Calculated properties

DFT (r2SCAN) run on Ba24HgHf5O34(O2) [P1], (010) slab (remark: may be polar) finished: specific surface energy = 0.69 J m-2
DFT (r2SCAN) run on KInO2(011) slab [Pna2_1] (remark: perhaps lowered by a distortion) finished: specific surface energy = 0.80 J m-2
DFT (r2SCAN) run on Ba3Sn2Te6(01-12) slab [R-3c] finished: specific surface energy = 0.28 J m-2
DFT (r2SCAN) run on Ba24IrSb7(BO3)8 [P-3m1], (01-11) surface (remark: may be polar) finished: specific surface energy = 0.72 J m-2